First-principles data

DFT (PBEsol) run on Mn2IrPd (C2/m), -1% biaxial strain in the (001) plane finished: maximum distance from Ir to its first-shell neighbors = 2.733 Å, strain perpendicular to the (001) plane = 0.736 %
HSE06 hybrid DFT run on HfO₆Si₂ (C2/c) finished: calculated minimum direct band gap = 7.336 eV